Calculated properties

According to ωB97X-D3(BJ), the gas-phase protolysis Ti(CH3)2Cp2 + HCOOH → Ti(HCOO)(CH3)Cp2 + CH4 has a singlet TS entropy relative to isolated reactants (T = 298 K, p = 1 bar) of -178.6 J/(mol K) and a ZPE contribution to ΔH‡ relative to the separated reactants on the singlet surface of -3.0 kJ/mol. According to RPBE//rev-vdW-DF2, the reaction Hf(CH3)(NH2)Cp2* → Hf(NH2)Cp2* + CH3* on Hf/N-terminated HfN(100) (remark: this method puts whole depositions too far uphill) has a reaction energy relative to isolated adsorbed species, without coadsorbate interactions of -0.37 eV. At the r²SCAN ΔSCF on r²SCAN+rVV10 geometries level, a B atom (bonded to 3 C, and to O of the surface) of intact adsorbed BMe3 on (2×2) phase of fcc-site O on Ir(111) at 1/4 ML coverage (coverage 0.98 × 10¹⁴ cm⁻²) (remark: its lab check passed, but had no case like this) shows an EB(B 1s) (EF = 0, calibrated to one experimental line) of 187.52 eV. According to HSE06, substitutional Ta on the Mg site in CdMg3Te4 [No. 215] (ordered alloy, chemical potentials referenced to the elemental phases) (remark: a hybrid suits this metal reservoir poorly; not checked against measurements) has a defect formation energy at the valence band maximum (q = -1) of 6.99 eV. According to r²SCAN+rVV10, the removal of one surface atom as SiBr4(g) on reconstruction of the clean β-phase Si3N4 (0001) face, with 2.0 N removed per nm² and 3 Br put in place of each (surface area of 1.50 nm² per cell) (remark: not checked against measurements; a rebuilt layer, which a real surface needn't reach; an upper bound) has an E_rem, lowest value among the sites found, any ligands sourced from the surface of 9.57 eV. At the TASK on r²SCAN geometries level, GaP (F-43m) at 6.25% C occupancy of the P site (1.5×10²¹ C atoms per cm³) (periodically repeated neutral dopants, lattice constants fixed at the undoped r2SCAN values, no SOC) (remark: the same calculation in HSE06 missed its lab check) shows an optical m* for p-type carriers of 0.477 m_e and an unscreened Drude plasma energy of 2.11 eV. At the r2SCAN level, Zr on Hf's site next to interstitial H in HfO2 [Pca21] (charge +1, C1 symmetry, local vibrational mode: the 3rd highest of 3, a bend or wag of H across its bond to O) (remark: may lie within the host's longitudinal optical band) shows a ν_harm of 823 cm⁻¹ and a harmonic LVM frequency with one ¹⁶O located 0.97 Å from the defect H replaced by ¹⁸O of 821 cm⁻¹. At the r²SCAN+rVV10 level, an orthorhombic (Pca2_1) Hf0.5Zr0.5O2(001) ferroelectric capacitor with O-terminated RuO2(100) electrodes at zero bias (8 cation planes thick, ordered alloy, rutile RuO2 strained to fit the film, abrupt single-domain model, polarization counted from cubic fluorite, with 1/2 O removed and 1/2 N added for each outermost cation at its top interface, polarized toward the top interface) (remark: not checked against measurements; an electrode reconstructed; an energy is sensitive to spin; the film became distorted at an interface; the reference film became distorted at an interface; includes any change in the interface's reconstruction) shows an energy change from the stoichiometric interface (relative to O2 and N2 at 0 K, uncorrected) of 3.11 eV per O replaced. According to r²SCAN+rVV10, cadmium-doped zinc blende ZnS, 4.17 at.% on the cation sublattice (zero stress, one Zn46Cd2S48 special quasirandom structure (SQS)) has a mean Bader charge on Zn atoms of 0.97 e, a mean Bader charge on Cd atoms of 0.92 e and a mean Bader charge on S atoms of -0.96 e. According to LDA, parallel bilayer GaS (lower)/MgCl2 (upper) under interlayer sliding (initial stacking AbbA BcA, final stacking AbbA CaB) (sites labeled bottom to top, uppercase for anions and lowercase for cations, strained to the same lattice parameter) (remark: not checked against measurements) has an a of 3.541 Å, a change in the electrostatic potential step (top vacuum minus bottom vacuum) of 0.9 mV, an out-of-plane 2D switchable polarisation (magnitude of ΔPz/2) of 0.004 pC/m, a sliding energy barrier out of the AbbA BcA stacking of 10.12 meV per unit cell, a sliding barrier per area (out of AbbA BcA stacking) of 0.932 meV/Å² and an Eb for sliding from AbbA CaB stacking of 9.33 meV per unit cell. At the HSE06 level, a near-interface Ga vacancy, Al2SiO5 on (0001) GaN (GaN (0001) Ga-face against Al2SiO5, interface 1, 6.1 Å into GaN, site bonded to 4 N) (remark: one site in one model; the defect moves or rebonds away from this site; this method missed its lab check) shows an isotropic 14N hyperfine splitting constant of the atom bearing the most spin density, in the +4 charge state of 33.5 MHz. According to LDA + Kubo-Greenwood on PBEsol geometries, chemical (antisite) disorder in AlOs [No. 221] (Bragg–Williams S = 0.75 (1 perfect order, 0 complete disorder), ferromagnetic initial moments, no thermal vibrations, orientationally averaged) (remark: not checked against measurements; spin-orbit coupling, which is left out, would probably raise it; relaxed without spin) has a spin-resolved residual resistivity for spin aligned with the starting magnetization of 280 μΩ·cm and a spin-resolved residual resistivity for spin opposite to the starting magnetization of 290 μΩ·cm.